HSE06 on r²SCAN geometries run on amorphous In-Zn mixed oxide with a molar In-to-Zn ratio of 1:5, O atom (bonded to 1 In and 3 Zn; 2.56 Å from the defect) at interstitial H (charge -1; as H on metal; nearest metals In at 1.8 Å, Zn at 1.8 Å, Zn at 2.8 Å, Zn at 2.9 Å and Zn at 3.0 Å) (remark: such values missed their lab check; a learned potential made the glass; usually not the lowest form at this charge) finished: quadrupole coupling C_Q of ¹⁷O = 2.46 MHz
LAK on r²SCAN geometries run on amorphous In-Ga oxide (In:Ga = 2:1), O atom (bonded to 3 In and 1 Ga; 3.00 Å from the defect) at an O vacancy (charge 0; the missing O was bonded to 1 In and 2 Ga; nearest metals Ga at 1.5 Å, In at 2.1 Å, Ga at 2.1 Å, In at 3.0 Å and In at 3.5 Å) (remark: such values missed their lab check; a learned potential made the glass) finished: quadrupole coupling C_Q of ¹⁷O = -2.48 MHz
LAK on r²SCAN geometries run on InGaZnO4 (amorphous, quench rate = 3 K/ps), O atom (bonded to 1 In, 2 Ga and 1 Zn; 3.14 Å from the defect) at an O vacancy (charge +2; the missing O was bonded to 1 In and 1 Ga; nearest metals In at 2.3 Å, Zn at 2.9 Å, Ga at 3.1 Å, In at 3.2 Å and In at 3.3 Å) (remark: such values missed their lab check; a learned potential made the glass; includes a lasting rearrangement of the glass) finished: quadrupole coupling C_Q of ¹⁷O = 2.69 MHz
r2SCAN run on amorphous mixed oxide of indium, gallium and zinc in the atomic proportions 2:1:3, O atom (bonded to 2 In, 1 Ga and 1 Zn; 2.82 Å from the defect) at an O vacancy (charge 0; the missing O was bonded to 3 In; nearest metals In at 1.9 Å, In at 2.0 Å, In at 2.6 Å, Ga at 2.7 Å and Ga at 3.2 Å) (remark: such values missed their lab check; a learned potential made the glass) finished: quadrupole coupling C_Q of ¹⁷O = 1.52 MHz, field-gradient asymmetry η = 0.60
HSE06 on r²SCAN geometries run on amorphous Ga-Zn mixed oxide with a molar Ga-to-Zn ratio of 5:1, O atom (bonded to 3 Ga at 1.86 to 1.94 Å), quenched, defect-free, sample ID 3 (remark: such values missed their lab check; a learned potential made the glass; the sign means little, as η is near 1) finished: quadrupole coupling C_Q of ¹⁷O = 5.31 MHz
r2SCAN run on amorphous Ga-Zn oxide (Ga:Zn = 2:1), O atom (bonded to 2 Ga and 2 Zn; 3.64 Å from the defect) at an O vacancy (charge 0; the missing O was bonded to 2 Ga and 1 Zn; nearest metals Zn at 1.6 Å, Ga at 1.7 Å, Ga at 2.4 Å, Ga at 3.1 Å and Ga at 3.2 Å) (remark: such values missed their lab check; a learned potential made the glass) finished: quadrupole coupling C_Q of ¹⁷O = 1.72 MHz, field-gradient asymmetry η = 0.34
HSE06 on r²SCAN geometries run on amorphous In-Ga mixed oxide with a molar In-to-Ga ratio of 1:5, O atom (bonded to 1 In and 2 Ga; 2.67 Å from the defect) at an O vacancy (charge 0; the missing O was bonded to 3 Ga; nearest metals Ga at 1.9 Å, Ga at 2.2 Å, Ga at 2.4 Å, Ga at 2.6 Å and Ga at 3.9 Å) (remark: such values missed their lab check; a learned potential made the glass) finished: quadrupole coupling C_Q of ¹⁷O = 2.03 MHz
HSE06 on r²SCAN geometries run on amorphous In-Ga-Zn oxide (In:Ga:Zn = 2:3:1), O atom (bonded to 2 In and 1 Ga at 1.83 to 2.17 Å), defect-free, quenched sample 5 (remark: such values missed their lab check; a learned potential made the glass) finished: quadrupole coupling C_Q of ¹⁷O = 5.58 MHz
r2SCAN run on amorphous Ga-Zn oxide (Ga:Zn = 1:2), O atom (bonded to 2 Ga and 1 Zn; 2.67 Å from the defect) at interstitial H (charge -1; as a hydroxyl; nearest metals Zn at 2.4 Å, Zn at 2.4 Å, Zn at 2.7 Å, Zn at 2.9 Å and Ga at 3.3 Å) (remark: such values missed their lab check; a learned potential made the glass; metals trap two of the electrons, and in HSE06 such forms are almost never as stable as charge +1; includes a lasting rearrangement of the glass) finished: quadrupole coupling C_Q of ¹⁷O = 5.64 MHz, field-gradient asymmetry η = 0.38
r2SCAN run on amorphous In-Zn mixed oxide with a molar In-to-Zn ratio of 2:1, O atom (bonded to 4 In and 1 Zn; 3.18 Å from the defect) at an O vacancy with one H 2.8 Å away (charge -1; as H on metal; the missing O was bonded to 3 In; the metals nearest to the vacant site are In at 1.4 Å, Zn at 2.0 Å, Zn at 2.4 Å, In at 2.5 Å and Zn at 3.2 Å) (remark: such values missed their lab check; a learned potential made the glass; the structure isn't a minimum in HSE06; it may ionize in a larger cell; metals trap two of the electrons, and in HSE06 such forms are almost never as stable as charge +1) finished: quadrupole coupling C_Q of ¹⁷O = -1.62 MHz, field-gradient asymmetry η = 0.49
HSE06 on r²SCAN geometries run on amorphous Ga-Zn oxide (Ga:Zn = 1:1), O atom (bonded to 2 Ga and 1 Zn; to 2 Ga and 2 Zn without the defect; 2.68 Å from the defect) at interstitial H (charge +1; as a hydroxyl; nearest metals Zn at 2.3 Å, Zn at 2.4 Å, Zn at 2.4 Å, Zn at 2.6 Å and Ga at 3.6 Å) (remark: such values missed their lab check; a learned potential made the glass) finished: quadrupole coupling C_Q of ¹⁷O = 5.63 MHz
r2SCAN run on amorphous In-Zn mixed oxide with a molar In-to-Zn ratio of 5:1, O atom (bonded to 4 In at 2.14 to 2.29 Å), quenched, defect-free, sample ID 7 (remark: such values missed their lab check; a learned potential made the glass) finished: quadrupole coupling C_Q of ¹⁷O = -1.08 MHz, field-gradient asymmetry η = 0.72
LAK on r²SCAN geometries run on amorphous In-Ga-Zn oxide (In:Ga:Zn = 1:2:1), O atom (bonded to 1 In, 2 Ga and 1 Zn; 2.97 Å from the defect) at an O vacancy (charge +2; the missing O was bonded to 1 In, 1 Ga and 1 Zn; nearest metals Zn at 2.4 Å, Ga at 2.8 Å, In at 2.9 Å, Ga at 3.1 Å and Ga at 3.2 Å) (remark: such values missed their lab check; a learned potential made the glass; the sign means little, as η is near 1) finished: quadrupole coupling C_Q of ¹⁷O = -2.38 MHz
HSE06 on r²SCAN geometries run on amorphous In-Ga oxide (In:Ga = 3:1), O atom (bonded to 3 In; 2.82 Å from the defect) at an O vacancy holding one H (charge +1; as H on metal; the missing O was bonded to 4 In; nearest metals In at 2.0 Å, In at 2.2 Å, In at 2.4 Å, In at 2.6 Å and In at 3.3 Å) (remark: such values missed their lab check; a learned potential made the glass) finished: quadrupole coupling C_Q of ¹⁷O = 5.70 MHz
LAK on r²SCAN geometries run on amorphous In-Ga-Zn oxide (In:Ga:Zn = 3:1:1), O atom (bonded to 1 In, 1 Ga and 1 Zn; 3.96 Å from the defect) at an O vacancy holding one H (charge +1; as H on metal; the missing O was bonded to 3 In; nearest metals In at 2.0 Å, In at 2.1 Å, In at 2.3 Å, Zn at 2.8 Å and Ga at 3.3 Å) (remark: such values missed their lab check; a learned potential made the glass; includes a lasting rearrangement of the glass) finished: quadrupole coupling C_Q of ¹⁷O = 4.72 MHz